* gaseous Cr(CO)4(NH3)⁺, quartet, cation of: amminetetracarbonylchromium: PBE0-D3(BJ)//ωB97X-D3(BJ) (remark: a ground state's spin is unsure) ΔE_elec (doublet − quartet) 0.20 eV